DFT results

dual cation-doped m-ZrO2 (P21/c) with Al on 6.25% and Ge on 3.12% of cation sites and charge-compensating vacancies on 1.56% of O sites, fully relaxed Zr29Al2GeO63 supercell, one special quasi-random structure
functional: r2SCAN+rVV10
remark: not checked against measurements
mean optical permittivity: 4.74

diamond-cubic germanium (space group Fd-3m), substitutional copper dopant (CuGe), minimum-energy configuration at every charge state
functional: DFT (r2SCAN)
lowest principal value of the elastic dipole (positive if it expands the crystal) (charge -2, Fermi level at the valence band top): -4.6 eV
middle principal value of the elastic dipole (positive if it expands the crystal) (charge -2, Fermi level at the valence band top): 0.8 eV
highest principal value of the elastic dipole (positive if it expands the crystal) (charge -2, Fermi level at the valence band top): 0.8 eV

(111)-plane intrinsic stacking fault in a random Cd0.917Zn0.083Te solid solution with the zinc blende structure, in the absence of segregation
functional: DFT (r2SCAN)
remark: this method missed its lab check
fault energy: 10.0 mJ/m²

phosphosilicate glass with one P to eight Si (modelled as Si32P4O74), reaction Si-O + NH3 → Si-NH2 + H-O of one molecule with one Si-O bond, at the bond with the lowest transition state found
functional: r2SCAN on r2SCAN+rVV10 geometries
remark: barely checked against measurements; the glass is a bond-switching model; probably about 0.2 eV too low, to judge by coupled cluster on molecules; a higher saddle may lie on the way
activation barrier (from the molecule's lowest state beside the bond): 1.08 eV